First-principles data

Task: estimate the ωB97M-V//ωB97X-D3(BJ) result for gaseous Y(vinyl)3 (name: trivinylyttrium).
Answer: carbon 2p content of the orbital vacated by vertical electron removal 67 %, hydrogen 1s content of the orbital vacated by vertical electron removal 10 %, carbon 2s content of the orbital vacated by vertical electron removal 9 %, yttrium 4d content of the orbital vacated by vertical electron removal 9 % and rms radius of the orbital vacated by ionization without geometry relaxation 2.2 Å